{"compound": "a-GaZnO (Ga:Zn = 2:1)", "system": "O atom (neighbours Ga at 1.90 Å (which has 4 O), Ga at 1.91 Å (5 O), Ga at 1.94 Å (3 O); 3.02 Å from the defect) at an O vacancy holding one H (charge 0; as H on metal; the missing O was bonded to 2 Ga and 2 Zn; nearest metals Zn at 1.9 Å, Ga at 2.0 Å, Zn at 2.4 Å, Ga at 2.4 Å and Zn at 3.4 Å)", "method": "r²SCAN", "remark": "not checked against measurements; a learned potential made the glass; it may ionize in a larger cell; this form is never the stable one in HSE06", "A_iso(¹⁷O) [MHz]": -103, "principal ¹⁷O HFCC (smallest in magnitude) [MHz]": -95.0, "intermediate-magnitude principal component of the oxygen-17 hyperfine interaction [MHz]": -95.0, "¹⁷O hyperfine principal value (largest in magnitude) [MHz]": -119}
{"compound": "amorphous InGaZnO4 quenched at 270 K/ps", "system": "O atom (neighbours Ga at 1.84 Å (which has 4 O), In at 2.09 Å (4 O), In at 2.17 Å (5 O); 3.3 Å from the defect) at an O vacancy holding one H (charge 0; as H on metal; the missing O was bonded to 2 In, 1 Ga and 1 Zn; nearest metals In at 2.1 Å, Zn at 2.2 Å, In at 2.3 Å, Ga at 3.2 Å and Ga at 3.4 Å)", "method": "HSE06 on r2SCAN geometries", "remark": "not checked against measurements; a learned potential made the glass; it may ionize in a larger cell; this form is never the stable one in HSE06", "A_iso(¹⁷O) [MHz]": -111, "principal ¹⁷O HFCC (smallest in magnitude) [MHz]": -95.0, "intermediate-magnitude principal component of the oxygen-17 hyperfine interaction [MHz]": -96.0, "¹⁷O hyperfine principal value (largest in magnitude) [MHz]": -140}
{"compound": "amorphous mixed oxide of indium, gallium and zinc in the atomic proportions 1:1:4", "system": "O atom (neighbours Ga at 1.83 Å (which has 4 O), Zn at 1.99 Å (4 O), In at 2.08 Å (3 O); 3.24 Å from the defect) at an O vacancy holding one H (charge 0; as H on metal; the missing O was bonded to 1 Ga and 2 Zn; nearest metals Ga at 1.9 Å, Zn at 2.0 Å, Zn at 2.3 Å, In at 2.8 Å and Zn at 3.5 Å)", "method": "HSE06 on r2SCAN geometries", "remark": "not checked against measurements; a learned potential made the glass; it may ionize in a larger cell; this form is never the stable one in HSE06", "A_iso(¹⁷O) [MHz]": -74.0, "principal ¹⁷O HFCC (smallest in magnitude) [MHz]": -61.2, "intermediate-magnitude principal component of the oxygen-17 hyperfine interaction [MHz]": -61.4, "¹⁷O hyperfine principal value (largest in magnitude) [MHz]": -99.3}
{"compound": "glassy Ga2O3", "system": "O atom (neighbours Ga at 1.87 Å (which has 4 O), Ga at 1.88 Å (5 O), Ga at 1.99 Å (4 O); 2.6 Å from the defect) at an O vacancy holding one H (charge 0; as H on metal; the missing O was bonded to 3 Ga; nearest metals Ga at 1.5 Å, Ga at 1.7 Å, Ga at 2.7 Å, Ga at 2.8 Å and Ga at 3.4 Å)", "method": "LAK on r2SCAN geometries", "remark": "not checked against measurements; a learned potential made the glass; this form is never the stable one in HSE06", "A_iso(¹⁷O) [MHz]": -72.1, "principal ¹⁷O HFCC (smallest in magnitude) [MHz]": -64.4, "intermediate-magnitude principal component of the oxygen-17 hyperfine interaction [MHz]": -64.6, "¹⁷O hyperfine principal value (largest in magnitude) [MHz]": -87.3}
{"compound": "amorphous In-Ga-Zn oxide (In:Ga:Zn = 1:1:2)", "system": "O atom (neighbours Ga at 1.87 Å (which has 4 O), Zn at 1.94 Å (3 O), Zn at 2.11 Å (4 O), In at 2.26 Å (5 O); 2.51 Å from the defect) at an O vacancy with one H 2.1 Å away (charge 0; as H on metal; the missing O was bonded to 1 In, 1 Ga and 2 Zn; the metals nearest to the vacant site are Zn at 1.6 Å, Zn at 1.9 Å, In at 2.2 Å, Ga at 3.0 Å and Ga at 3.5 Å)", "method": "r²SCAN", "remark": "not checked against measurements; a learned potential made the glass; it may ionize in a larger cell; this form is never the stable one in HSE06", "A_iso(¹⁷O) [MHz]": -27.4, "principal ¹⁷O HFCC (smallest in magnitude) [MHz]": -22.3, "intermediate-magnitude principal component of the oxygen-17 hyperfine interaction [MHz]": -22.3, "¹⁷O hyperfine principal value (largest in magnitude) [MHz]": -37.5}